DFT results

Compound & System & Functional & Remark & Energy of the transition state relative to the neutral site alone and H2O in the gas [eV] \\
\hline
O-vacancy defect near the interface between GeO2 and Ge(001) & 5.1 Å into the amorphous GeO2 from interface 2, total charge 0, reaction: Ge-Ge + H2O → Ge-OH + H-Ge & RPBE & one path at one site in one model; may include a change elsewhere in the stack; the top is that of the reactants' approach, before the bond breaks; not checked against measurements & 0.53 \\
a regular Si-O bond near the interface of nitrided SiO2 on Si(001) & 0.9 Å into the amorphous SiO2 from interface 1, total charge 0, reaction: among the atoms of Si-O + H2O, a step that breaks O-H and forms Si-O and O-H & HSE06 & one path at one site in one model; a more direct path may be much lower; a higher saddle may be missing; not checked against measurements & 2.09 \\